Calculated properties

PBEsol gives the (11-20) surface of KCdBiCl6 [P312] (13.8 Å film) a surface energy γ of 0.20 J/m^2.
PBEsol predicts that the (100) surface of HfTiNi2 [P21/m] (4.7 Å film) has a surface energy γ of 1.90 J/m^2.
r2SCAN predicts that the (100) surface of Si7C [I-42m] (12.9 Å film) has a surface energy γ of 1.87 J/m^2.
PBEsol predicts that the (010) surface of RhNiCu2 intermetallic [C2/m, no. 12] (film thickness 5.1 Å) has a surface energy γ of 2.40 J/m^2.
MACE-MPA-0 (machine-learned potential) predicts that the (010) surface of yttrium scandium nitride Y2ScN3 [Immm, no. 71] (film thickness 4.8 Å) has a surface energy γ of 0.89 J/m^2.
HSE06 gives the (001) surface of Ti3Ga2N [P4132] (10.2 Å film) (remark: doubtful: it includes the strain energy of another functional's geometry) a surface energy γ of 2.19 J/m^2.
optB88-vdW predicts that the (110) surface of titanium ruthenium silicide TiRu2Si [Fm-3m, no. 225] (film thickness 18.9 Å) (remark: doubtful: it includes the strain energy of another functional's geometry) has a surface energy γ of 2.57 J/m^2.
r2SCAN gives the (11-20) surface of Au2Cu3InSn6 intermetallic [R-3, no. 148] (film thickness 3.7 Å) a surface energy γ of 0.54 J/m^2.
rSCAN gives the (11-20) surface of Y2Ga2Se [R-3m] (6.1 Å film) (remark: doubtful: it includes the strain energy of another functional's geometry) a surface energy γ of 1.23 J/m^2.
TM gives the (100) surface of V2MnPd6 intermetallic [C2/m, no. 12] (film thickness 8.1 Å) (remark: doubtful: it includes the strain energy of another functional's geometry) a surface energy γ of 2.55 J/m^2.
PET-MAD-S 1.6 (machine-learned potential) gives the (11-20) surface of Ti2PBi [P63/mmc, no. 194] (film thickness 7.3 Å) a surface energy γ of 1.50 J/m^2.
BEEF-vdW gives the (110) surface of Zr2TiAu intermetallic [P4/mmm, no. 123] (film thickness 4.4 Å) (remark: doubtful: it includes the strain energy of another functional's geometry) a surface energy γ of 1.59 J/m^2.
PBEsol gives the (100) surface of Ta3Mo5 intermetallic [I4mm, no. 107] (film thickness 6.7 Å) a surface energy γ of 3.15 J/m^2.
MS-PBEl gives the (010) surface of ScPd intermetallic [Cmcm, no. 63] (film thickness 9.8 Å) (remark: doubtful: it includes the strain energy of another functional's geometry) a surface energy γ of 1.11 J/m^2.
HSE06 predicts that the (11-20) surface of cadmium gallium hafnium oxide CdGa2HfO6 [P-3m1, no. 164] (film thickness 6.8 Å) has a surface energy γ of 0.82 J/m^2.
LDA gives the (110) surface of V4Fe5Ga [P4/mmm] (4.0 Å film) (remark: doubtful: it includes the strain energy of another functional's geometry) a surface energy γ of 2.76 J/m^2.
PBEsol gives the (101) surface of tantalum niobium carbide TaNbC2 [I41/amd, no. 141] (film thickness 11.9 Å) a surface energy γ of 2.57 J/m^2.
r2SCAN predicts that the (010) surface of Sn6S2SeTe3 [C2/m, no. 12] (film thickness 12.9 Å) has a surface energy γ of 0.14 J/m^2.
HISS predicts that the (100) surface of MoRu4Al3 intermetallic [I4/mmm, no. 139] (film thickness 8.5 Å) (remark: doubtful: it includes the strain energy of another functional's geometry) has a surface energy γ of 2.99 J/m^2.
PET-OMAD-S (machine-learned potential) gives the (010) surface of TaMoN [Cm] (7.3 Å film) a surface energy γ of 2.96 J/m^2.
optB88-vdW predicts that the (001) surface of Rh (film thickness 9.4 Å) (remark: doubtful: it includes the strain energy of another functional's geometry) has a surface energy γ of 2.65 J/m^2.
r2SCAN predicts that the (100) surface of barium magnesium silver silicide BaMg2AgSi [I4mm, no. 107] (film thickness 4.5 Å) has a surface energy γ of 0.77 J/m^2.
WC predicts that the (110) surface of Sc2AsSb [P4/mmm, no. 123] (film thickness 14.0 Å) (remark: doubtful: it includes the strain energy of another functional's geometry) has a surface energy γ of 0.65 J/m^2.
GAM predicts that the (11-20) surface of WMo2Ru3 intermetallic [P-6m2, no. 187] (film thickness 5.5 Å) (remark: doubtful: it includes the strain energy of another functional's geometry) has a surface energy γ of 3.22 J/m^2.